Computed values

[CCSD(T)//ωB97X-D3(BJ)] gaseous Fe(acac), name: (acetylacetonato)iron (remark: not checked against measurements; a ground state's spin is unsure; not a one-electron transition, so may not be a spectrum's first strong band): vertical first electron affinity = 0.54 eV
[RPBE] S diffusion along the Rh Σ5(001) twist GB (fcc) (remark: the same calculation in r2SCAN missed its lab check): total activation energy for diffusion along [310] = 0.98 eV, total activation energy for diffusion along [-130] = 0.96 eV, activation energy in the easiest direction minus the bulk value = -1.11 eV, activation energy in the easiest direction minus the bulk value, plus the segregation energy = -2.33 eV
[HSE06 at r2SCAN's lattice] monoclinic HfO2 (P21/c), Ba on Hf's site next to S on O's site, charge +4, at a 3-fold site of O, C1 symmetry, local vibrational mode: the 3rd highest of 3, mainly a stretch of O-S (remark: its lab check passed, but had no case like this; may lie within the host's longitudinal optical band): vibrational frequency in the harmonic approximation = 890 cm⁻¹
[r2SCAN meta-GGA] rutile SnO2 (P42/mnm), Re on Sn's site, net spin 1 μB at charge +2 and 2 μB at charge +1 (remark: such energies were too low in their lab check): vertical photoionization energy for electron emission from charge state +1 = 1.37 eV, vertical photoluminescence energy for hole capture at charge +1 = 0.40 eV
[DFT (PBEsol)] monoclinic ZrO2 (P21/c), interstitial S, in the lowest form on its migration path (remark: a rival form or path lies close; not checked against measurements): relaxation volume ΔV_rel of the +2 charge state, Fermi energy at the valence band edge = 8.5 Å^3, relaxation volume (charge state +2, electron reservoir at the CBM) = 10.4 Å^3
[ωB97X-D3(BJ)] RC for the gas-phase protolysis MoOCl3 + HN(CH3)2 → MoO(N(CH3)2)Cl2 + HCl, spin doublet: entropy change from the isolated reactants at 298 K and 1 bar = -188.1 J/(mol K), q_Hirshfeld (first reactant fragment) = -0.27 e, summed atomic spin populations Σρ_spin of the reactant 1 fragment = 0.98
[r2SCAN+rVV10] β-Si3N4(0001) with 6.0 OH and 6.0 NH per nm², etch step (*N)SiF3 + HF(g) + H2O(g) → *NH + H2O(g) + SiF4(g) (HF breaking the last Si-N back bond, with H2O as the proton's relay; once the site has reacted with 2 HF), 1.50 nm² cell (remark: the reference surface relaxed to a lower form; the surface is metastable, as it has a lower form): ΔE_ZPE of the transition state vs. separated reactants = 0.04 eV, ZPE contribution to the overall reaction energy (reactants and products both separated) = 0.08 eV
[r2SCAN meta-GGA] magnesium oxide (MgO), boron-for-magnesium substitution (BMg), q = 0, C3v: mean separation of the defect's boron atom from 3 neighbouring oxygen atoms = 1.548 Å, total magnetic moment (spin contribution) = 1 μ_B
[CCSD(T) with measured sublimation enthalpies] the reaction 1/2 [Cu(Me-amd)]2(g) + 3/2 N2O(g) → Cu(s) + CH3NC(CH3)NCO(g) + H2(g) + 3/2 N2(g) + 1/2 H2O(g), Me-amd: N,N'-dimethylacetamidinate: change in enthalpy on reaction, ΔH, at 298 K = -3.47 eV
[r2SCAN+rVV10//rev-vdW-DF2] elementary step HCN* → CN* + H* on the Si-terminated (110) surface of Mo3Si at a preadsorbed Si coverage of 17.7 nm⁻², simulation cell of 1.35 nm² in the surface plane (remark: the same calculation in rev-vdW-DF2 missed its lab check on clean surfaces' barriers; the surface itself rearranges; the layer rearranges into a lower form than its reference; the search may have missed a lower arrangement of the layer; the saddle is mainly another motion than the bond's breaking): reverse E_a relative to isolated adsorbed products = 0.79 eV
[RPBE on r2SCAN geometries] amorphous Ti35Al15N50 with one Ti atom replaced by Be, arithmetic mean over sites (remark: not checked against measurements; a learned potential made the glass; only 1 site gave a value; sites were chosen for an easy hop of the host's atom): E_b(solute–V_Ti), neighbouring pair, positive for attraction = -0.47 eV, energy barrier for hopping into an adjacent Ti vacancy = 0.34 eV, Q − Q_self for the vacancy hop, with Ti as the self-diffusing atom (barrier difference less binding) = 0.29 eV
[HSE06 on r2SCAN+rVV10 geometries] 5-layer stack of H-MoTe2 in AbA CaC BcB CaC AbA stacking, atomic planes listed from the bottom, A/B/C for anions and a/b/c for cations (remark: not checked against measurements): V_2 − V_1 (mean electrostatic potential at each layer's atoms, layers numbered from the bottom) = 59.3 mV, V_3 − V_2 (mean electrostatic potential at each layer's atoms, layers numbered from the bottom) = 51.6 mV, V_4 − V_3 (mean electrostatic potential at each layer's atoms, layers numbered from the bottom) = -51.6 mV, V_5 − V_4 (mean electrostatic potential at each layer's atoms, layers numbered from the bottom) = -59.3 mV